First-principles data

[RPBE ΔSCF on r2SCAN+rVV10 geometries] bare Ta(110), C atom (in C4H12NSi; bonded to 3 H and Si, and to Ta of the surface) of reacted SiMe2(NMe2)2 (split into C4H12NSi (on Ta), C2H5N (on Ta) and H (on Ta)), coverage 0.81 per nm² (remark: not checked against measurements; other products may be lower): core-level C 1s binding-energy shift (relative to C bonded to 3 H and Si in gaseous SiMe2(NMe2)2, after adding the adsorbate-free surface's work function) = -0.84 eV
[ωB97X-D3(BJ)] protolysis of Sn(N(CH3)2)4 by HCl in the gas phase, giving Sn(N(CH3)2)3Cl and HN(CH3)2: reaction entropy at 298 K and 1 bar = 35.5 J/(mol K), zero-point contribution to the reaction enthalpy = 14.9 kJ/mol
[rev-vdW-DF2] unmodified rhodium (111), ordered monolayer of the carboxylic acid C7HF5O2 (R-COOH → RCOO* + ½ H2, R = pentafluorophenyl) (remark: this kind of calculation missed its lab check): packing density with the lowest energy per molecule (out of 2.68, 3.22 and 4.02) = 4.02 molecules/nm²
[PBEsol ΔSCF on r2SCAN geometries] wurtzite GaN (space group No. 186), Ca-for-Ga substitution next to a F-for-N substitution (Ca_Ga–F_N), charge -1, atom: Ca with 1 F at 2.14 Å and 3 N at 2.21 to 2.26 Å, part of the defect (remark: such values missed their lab check, which had only other elements): core-level Ca 2p binding-energy shift (relative to Ca on Ga's site at charge -1) = 0.34 eV
[ωB97M-V/C-PCM//B3LYP-D4] aqueous cleavage of the Ga-O bond of Ga(OH)2(H2O)-OSn(OH)3 (a cluster model of an oxide of In, Ga, Zn or Sn, such as IGZO or ITO) by acid hydrolysis with H3O⁺, 3 further explicit waters, etchant at 1 mol/L, hydrolysis (remark: this method missed its lab check; includes the metal's uptake of water; the metal may hold too few waters; forms with a further bridge, which can be much lower, were left out): Gibbs energy of the transition state relative to the separated reactants (Ga-O breaks and H transfer, 25 °C) = -39.9 kJ/mol, Gibbs energy of the product complex relative to the separated reactants (25 °C) = -62.5 kJ/mol
[HSE06-D3(BJ)//r2SCAN+rVV10 with a CCSD(T) cluster correction] α-cristobalite SiO2(101) slab with 4.9 single Si–OH groups per square nanometer of surface, reaction O-H* + SiHMe(OEt)2 → O-SiHMe(OEt)* + EtOH (first ligand exchange), 1.63 nm² cell (remark: not checked against measurements): adsorption energy before reaction (negative if bound) = -1.07 eV, reaction energy (from the separated reactants to the separated products) = -0.68 eV, reaction energy (from the separated reactants to the adsorbed products, before desorption) = -1.11 eV, desorption energy of the gaseous product = 0.43 eV
[HSE06 on r2SCAN geometries] amorphous 1:2:1 indium-gallium-zinc oxide, O atom (bonded to 3 Ga; 3.79 Å from the defect) at interstitial H (charge -1; as a hydroxyl; nearest metals Zn at 2.3 Å, Zn at 2.4 Å, Ga at 2.6 Å, Zn at 2.8 Å and Ga at 3.1 Å) (remark: such values missed their lab check; a learned potential made the glass; metals trap two of the electrons, and in HSE06 such forms are almost never as stable as charge +1): quadrupole coupling C_Q of ¹⁷O = 4.56 MHz
[PBEsol ΔSCF on r2SCAN+rVV10 geometries] hydroxyl-covered β-Ga2O3(010) slab with 5.8 terminal and 5.8 bridging OH per nm² of surface, Zn atom (in HOZn; bonded to O, and to 3 O of the surface) of the adsorbed product of the step O-ZnEt* + H2O → O-Zn(OH)* + C2H6 (earlier: ZnEt2 binds at O-H and loses Et as C2H6), coverage 0.73 per nm² (remark: its lab check passed, but had no case like this; its calibration, in a metal, may not carry over; the product may have lower forms): core-level Zn 2p3/2 binding energy (from the vacuum level of the adsorbate-free surface, calibrated to one measured line) = 1027.06 eV
[RPBE//r2SCAN+rVV10] InF3(01-12), reaction In* + 3 F* + DME(g) → In vacancy + InF3(DME)(g) (DME = 1,2-dimethoxyethane) at a top In atom (originally bonded to 6 F), 1.17 nm² cell (remark: not checked against measurements): overall reaction energy per atom removed = 2.46 eV
[GGA-PBEsol] CaO:Be (rock salt, 4 Be_Ca in 16 f.u.), one quasi-random cell, stress-free, space group P1, pseudocubic axes a ≤ b ≤ c, single domain at 0 K and fixed strain (remark: not checked against measurements): permittivity between fields of ±1 MV/cm (along b) = 12.2, polarization induced by 1 MV/cm (along b, in the stiffer sense) = 0.99 μC/cm², energy density stored at 1 MV/cm (along b, in the stiffer sense) = 0.49 J/cm³, polarization induced by 1 MV/cm (along b, in the softer sense) = 0.99 μC/cm², energy density stored at 1 MV/cm (along b, in the softer sense) = 0.50 J/cm³
[optB88-vdW//rev-vdW-DF2] (CH3)2NNH2 adsorbed on Ru(0001) precovered with 1.9 (Cp) per nm², 1.59 nm² cell (remark: the same calculation in rev-vdW-DF2 missed its lab check on clean surfaces; the clean surface's cell may differ in width): change in adsorption energy from the clean surface (positive if weaker) = 0.49 eV
[r²SCAN] amorphous 5:1:3 indium-gallium-zinc oxide, O atom (bonded to 4 In; 2.95 Å from the defect) at an O vacancy (charge 0; the missing O was bonded to 4 In; nearest metals In at 1.8 Å, In at 1.9 Å, In at 1.9 Å, In at 3.6 Å and In at 3.7 Å) (remark: such values missed their lab check; a learned potential made the glass): quadrupole coupling C_Q of ¹⁷O = 3.34 MHz, field-gradient asymmetry η = 0.29
[HSE06 ΔSCF on r2SCAN+rVV10 geometries] bare Ge(100) p(2×2) surface with tilted dimers, Cl atom (bonded to Ge of the surface; one of 2 alike) of reacted GeCl4 (split into Cl2Ge (on Ge) and 2 × Cl (on Ge)), coverage 0.78 per nm² (remark: its lab check passed, but had no case like this; other products may be lower): core-level Cl 2p3/2 binding energy (from the vacuum level of the adsorbate-free surface, calibrated to one measured line) = 202.81 eV
[RPBE//rev-vdW-DF2] MoCl4 adsorbed on Si-terminated Mo3Si(110) precovered with 3.7 N(CH3)2 per nm², 1.35 nm² cell (remark: the same calculation in rev-vdW-DF2 missed its lab check on clean surfaces; the layer rearranges into a higher form than its reference, and a lower one may exist; the search may have missed a lower arrangement of the layer): adsorption energy (negative if bound) = -0.15 eV
[HSE06 on r2SCAN geometries] indium gallium oxide (amorphous, 1 In per 5 Ga), O atom (bonded to 3 Ga; 2.80 Å from the defect) at an O vacancy (charge 0; the missing O was bonded to 1 In and 2 Ga; nearest metals Ga at 1.4 Å, In at 2.0 Å, Ga at 2.7 Å, Ga at 2.9 Å and Ga at 3.3 Å) (remark: such values missed their lab check; a learned potential made the glass): quadrupole coupling C_Q of ¹⁷O = 4.24 MHz
[TASK] substitutional Mo on the Al site near the interface of amorphous Al2O3 on monolayer MoS2, 2.0 Å into the amorphous Al2O3 from interface 1, at a site bonded to 4 O (remark: one site in one model; includes a wider rearrangement of the stack; the defect moves or rebonds away from this site; not converged with the cell's size; an unsure charge correction; the same calculation in HSE06 missed its lab check): effective correlation energy U (charge +2) = 1.56 eV
[DD-RSH-CAM] CaF2 (space group Fm-3m), Pt on Ca's site (remark: this charge state isn't settled): distance from the Pt atom to its nearest neighbour, F (charge 0) = 1.94 Å, displacement of the Pt atom from the lattice site (charge 0) = 1.23 Å, distance from the Pt atom to its nearest neighbour, F (charge -1) = 2.14 Å, displacement of the Pt atom from the lattice site (charge -1) = 1.12 Å, distance from the Pt atom to its nearest neighbour, F (charge -2) = 2.01 Å, displacement of the Pt atom from the lattice site (charge -2) = 1.22 Å
[r2SCAN ΔSCF] amorphous InGaZnO4 quenched at 3 K/ps, In atom (with a share of the trapped electrons; neighbours O at 2.12, 2.22, 2.27 and 2.33 Å; nearest metal In at 2.86 Å; 1.78 Å from the defect) at an O vacancy holding one H (charge -1; as H on metal; the missing O was bonded to 2 In and 1 Zn; nearest metals In at 1.8 Å, In at 1.9 Å, Zn at 2.2 Å, Ga at 3.3 Å and Zn at 3.5 Å) (remark: not checked against measurements; a learned potential made the glass; it may ionize in a larger cell; metals trap two of the electrons, and in HSE06 such forms are almost never as stable as charge +1; without the cell's charged background, about 0.2 eV higher per unit of positive charge): core-level In 3d binding-energy shift (relative to its element's mean in the defect-free film) = -0.60 eV
[HSE06-D3(BJ)//r2SCAN+rVV10] bare rutile-phase GeO2(110) slab, reaction Ge(hfac)4* + 4 H* (on O) → Ge vacancy holding 4 H + Ge(hfac)4(g) at a top Ge atom (originally bonded to 5 O), 1.43 nm² cell (remark: not checked against measurements; a state may be metastable; crowded by its periodic images; sensitive to the slab's thickness): desorption energy of the etch product = 1.92 eV
[harmonic transition-state theory on RPBE//rev-vdW-DF2] *CH3CH(CH3)NCHCHNC(CH2)CH3 → *CH3C(CH2)NCHCHNC(CH3)CH3 + *H on NiAl(100) (Al-terminated): log10 of the forward rate constant in s⁻¹ (200 °C) = 9.4, log10 of the forward rate constant in s⁻¹ (300 °C) = 10.1, log10 of the forward rate constant in s⁻¹ (400 °C) = 10.5, log10 of the backward rate constant in s⁻¹ (300 °C, per site at unit coverages) = 8.5, log10 of the reaction probability per collision from the gas (300 °C) = 0.0
[PBEsol ΔSCF on HSE06 geometries] SiO2 on 4H-SiC(11-20), O atom (bonded to 1 C at 1.42 Å and 1 Si at 1.68 Å with an angle of 116°; 1.4 Å from the defect's centre; 0.4 Å into the amorphous SiO2 from the interface) at a Si vacancy (charge +1; spin moment 1 μB; 0.7 Å into the 4H-SiC from the interface) in a stack (remark: atoms' shifts narrowly missed their lab check; one small model of the interface; the mean of any spin-split line; includes a wider rearrangement of the stack; atoms move off their sites): core-level O 1s binding-energy shift (relative to the same atom without the defect) = 0.82 eV
[rev-vdW-DF2] Al(CH3CH(CH2)CH3)3Cl(a) → Al(CH3CH(CH2)CH3)3(a) + Cl(a) on Al/Cu-terminated η2-CuAl(001) in the b < c < a setting (remark: this method missed its lab check): activation barrier from the adsorbed reactant = 0.61 eV
[HSE06 at r2SCAN's lattice] zinc-blende SiC, interstitial N (N_i), 3C polytype, charge 0, C2v symmetry, local vibrational mode: the 3rd highest of 4: harmonic wavenumber = 1039 cm-1
[HISS] N on Si's site near the interface of pseudomorphic Si0.75Ge0.25 on Si(001), 2.4 Å into the Si from interface 1, at a site bonded to 4 Si (remark: one site in one model; the same calculation in HSE06 missed its lab check): transition level above valence band of Si0.75Ge0.25 (+1/0) = 0.15 eV, transition level above valence band of Si0.75Ge0.25 (0/-1) = 0.91 eV